{"compound": "hydroxylated wurtzite ZnO(0001) surface with 5.6 OH per nm² in bridge sites", "system": "surface Zn atom (bonded to 3 O, and to O of the adsorbate; 1.4 Å below the adsorbate-free surface's top heavy atom; one of 2 alike) beside the adsorbed product of the step OH* + HCOOH → O2CH* + H2O, coverage 0.92 per nm²", "method": "PBEsol ΔSCF on r2SCAN+rVV10 geometries", "remark": "the slab has an unscreened polarization field; the slab's own field lowers the top's lines by roughly 0.2 eV against the substrate's; its calibration, in a metal, may not carry over; the product may have lower forms", "Zn 2p3/2 BE (vs. E_vac of the adsorbate-free surface, one-point calibration to experiment) [eV]": 1024.26}